## free-standing (111) slab of polar orthorhombic (Pca21) HfO2 with 5 cation layers, polar axis c, with 1 × (O replaced by N on the positive face and O replaced by F on the negative face) per 45 Å² cell
r2SCAN+rVV10 results
remark: not checked against measurements
shear surface stress abs(f12) (axis 1 along the 7.11 Å lattice vector): 0.27 N/m

## α-cristobalite SiO2(101) with 4.9 single silanols per nm², reaction Ge-O-H* + SiCl4 → Ge-O-SiCl3* + HCl (next cycle's ligand exchange; following O-H* + GeCl4 → O-GeCl3* + HCl and then O-GeCl3* + H2O → O-GeCl2(OH)* + HCl and then O-GeCl2(OH)* + H2O → O-GeCl(OH)2* + HCl and then O-GeCl(OH)2* + H2O → O-Ge(OH)3* + HCl; the grafted Ge is bonded to one O of the surface), 1.63 nm² cell
r2SCAN+rVV10 results
ZPE contribution to Ea (from the adsorbed state): -0.04 eV
zero-point energy correction to the transition-state energy relative to the separated reactants: -0.03 eV
zero-point correction to the adsorption energy of the unreacted molecule: 0.01 eV
ZPE(separated products) − ZPE(separated reactants): -0.12 eV